First-principles data

Ru-for-Mo substitution at the commensurate tetragonal MoSi2(110)/β-Si3N4(0001) interface, 1 solute per 0.53 nm², 3:1 surface unit cell match, twist angle 29.9°, Si3N4 strain 3.1% and 2.8%; RPBE (remark: the same calculation in r2SCAN missed its lab check; an idealized interface, with no sites tried inside the Si3N4; the fracture surfaces are metastable; includes a transfer of charge that parted faces wouldn't have); solute-induced change in the work of separation per solute atom in the Rice-Wang model, solute on the Si3N4 side after fracture (negative = embrittling) 5.05 eV
Al substituting for Si at the coincidence interface of tetragonal MoSi2(110) with Ru(0001), one solute atom per 1.24 nm², matched at 7:19 surface cells, rotated by 4.2°, Ru strained by 1.6% and 1.3%; r2SCAN meta-GGA (remark: this method missed its lab check; an idealized interface, with no sites tried inside the Ru; the conductor would break within itself first); solute-induced change in the work of separation per solute atom in the Rice-Wang model, solute on the MoSi2 side after fracture (negative = embrittling) -0.17 eV; areal change in work of separation caused by the solute (negative if embrittling), solute on the MoSi2 fracture surface -0.02 J/m²
Ar at the coincidence interface of Cu(111) with Ru(0001), one solute atom per 0.72 nm², matched at 13:12 surface cells, rotated by 16.1°, Ru strained by -2.7% and -2.7%; RPBE (remark: the same calculation in r2SCAN missed its lab check; an idealized interface, with no sites tried inside the Ru; the conductor would break within itself first); Rice-Wang change in work of separation per solute atom, solute on the Cu fracture surface (negative if embrittling) -5.29 eV
Mo substituting for Ti at the coincidence interface of C54 TiSi2(001) with Si-terminated 3C-SiC(111), one solute atom per 0.59 nm², matched at 3:7 surface cells, rotated by 10.7°, SiC strained by 1.6% and 1%, with a the shortest axis and c the longest; DFT (PBEsol) (remark: the same calculation in r2SCAN missed its lab check; an idealized interface, with no sites tried inside the SiC); solute-induced change in the work of separation per solute atom in the Rice-Wang model, solute on the TiSi2 side after fracture (negative = embrittling) 0.08 eV